DFT results

1. ZnBeO2(11-20) slab in P3m1, No. 156, 4.5 Å slab: HSE06@PBE calculated band gap Eg 4.4 eV